compound; method; remark; result
gas-phase protolysis NiCp2 + CH3C(O)OH → Ni(CH3C(O)O)Cp + CpH; ωB97M-V//ωB97X-D3(BJ); this method missed its lab check on activation energies; enthalpic barrier at 298 K from infinitely separated reactants along the triplet reaction path 70.9 kJ mol⁻¹
addition channel of the gas-phase OsO₄ + SiH₂Cl₂ reaction leading to OsO₃(SiH₂ClO)Cl; CCSD(T)//ωB97X-D3(BJ); "not checked against measurements; its basis overbinds saddles with such heavy atoms, so the barrier is probably too low"; 298 K activation enthalpy for the singlet channel measured from the separated-reactant asymptote 106.0 kJ mol⁻¹